DFT results

Formula & System & Method & Remark & Molecular adsorption energy (negative if bound) [eV] \\
\hline
methylated amorphous SiO$_{2}$ as a model for SiOCH, with 2.8 Si–CH$_{3}$ nm⁻² and 1.4 OH nm⁻² & RuO4 adsorbed on a full inhibitor layer of bis(dimethylamino)dimethylsilane (bound by SiMe2(NMe2)2 + H* → SiC4H12N* + C2H7N; 0.7 per nm²), supercell area of 1.45 nm² & rev-vdW-DF2//r2SCAN+rVV10 & not checked against measurements; one patch of a glass that a learned potential made; the slab may have a lower form & -0.40 \\